Simulation summary

Cu4AuZn4 (I4/mmm); DFT-r2SCAN; elastic modulus c11: 203 GPa; elastic modulus c12: 76.2 GPa; elastic modulus c13: 127 GPa; elastic modulus c33: 156 GPa; elastic modulus c44: 70.0 GPa; elastic modulus c66: 19.6 GPa
Sr2Pd2Si (Fdd2, no. 43); DFT-r2SCAN; elastic modulus c11: 80.1 GPa; elastic modulus c12: 55.1 GPa; elastic modulus c13: 37.9 GPa; elastic modulus c22: 102 GPa; elastic modulus c23: 40.9 GPa; elastic modulus c33: 87.5 GPa